Calculated properties

When the N_C defect in Rb2PtC2 (#164) (1 out of 12) is calculated with r2SCAN (remark: doubtful), the calculated largest eigenvalue gap in the neighborhood of the Fermi level is 0.921 eV.